Simulation summary

1. gas-phase reaction CoCp(CO) + Si(OOH)(OSiH3)3 → CoH(OOSi(OSiH3)3)Cp(CO), second reactant: a molecular model of a hydroperoxide; surface modeled: silica: r2SCAN-D4//ωB97X-D3(BJ) (remark: not checked against measurements) activation enthalpy at 298 K (from separated reactants, triplet path) 46.7 kJ/mol
2. the gas-phase ligand exchange GaF3 + Si(CH3)3(N(CH3)2) → Ga(N(CH3)2)F2 + SiF(CH3)3: r2SCAN-D4//ωB97X-D3(BJ) (remark: not checked against measurements; the saddle lies below the separated products) activation enthalpy at 298 K (from separated reactants, singlet path) -79.5 kJ/mol
3. exchange reaction HfF4(g) + SiH2I2(g) → HfF3I(g) + SiH2FI(g): r2SCAN-D4//ωB97X-D3(BJ) (remark: not checked against measurements) activation enthalpy at 298 K (from separated reactants, singlet path) 31.3 kJ/mol
4. gas-phase protolysis Pt(MeCp)(CH3)3 + (CH3)2NNH2 → Pt(CH3N(CH3)NH)(MeCp)(CH3)2 + CH4: PBE0-D3(BJ)//ωB97X-D3(BJ) (remark: the same calculation in ωB97M-V missed its lab check on activation energies) activation enthalpy at 298 K (from separated reactants, singlet path) 177.0 kJ/mol
5. homogeneous gas-phase protolytic reaction between SiH2(OCH3)2 and H2 producing SiH3OCH3 and CH3OH: PBE0-D3(BJ)//ωB97X-D3(BJ) (remark: the same calculation in ωB97M-V missed its lab check on activation energies) activation enthalpy at 298 K (from separated reactants, singlet path) 198.5 kJ/mol
6. gas-phase protolysis Cu(P(CH3)3)Cp + HCOOH → Cu(P(CH3)3)(HCOO) + CpH: PBE0-D3(BJ)//ωB97X-D3(BJ) (remark: the same calculation in ωB97M-V missed its lab check on activation energies; the saddle lies below the separated products) activation enthalpy at 298 K (from separated reactants, singlet path) 5.0 kJ/mol
7. gas-phase ligand exchange In(CH3)3 + Si(CH3)3(N(CH3)2) → In(N(CH3)2)(CH3)2 + Si(CH3)4: PBE0-D3(BJ)//ωB97X-D3(BJ) (remark: not checked against measurements) activation enthalpy at 298 K (from separated reactants, singlet path) 117.2 kJ/mol
8. protolysis reaction HfI4(g) + CH3C(O)OH(g) → Hf(CH3C(O)O)I3(g) + HI(g): ωB97M-V//ωB97X-D3(BJ) (remark: this method missed its lab check on activation energies) activation enthalpy at 298 K (from separated reactants, singlet path) -5.9 kJ/mol